Simulation summary

[TASK] ZnPb2S3 (Immm): theoretical VBM–CBM gap = 0.96 eV
[optB88-vdW] CuO₂Sc (#33): theoretical VBM–CBM gap = 1.47 eV; vs lab value: CuO2Sc (phase not stated): optical gap 3.3 eV